First-principles data

Formula; Symmetry; System; Functional; Remark; Result
Pd2Nb; Immm; indium dopant on a niobium site, on 1 of 9 sublattice sites; HSE06; doubtful: the cell isn't fully relaxed; substitution energy 0.43 eV
IrFeB; Fdd2; -; PBEsol+DMFT; -; "largest lasting moment of a d shell in the paramagnet 2.188 μB; largest instantaneous moment of a d shell 2.567 μB"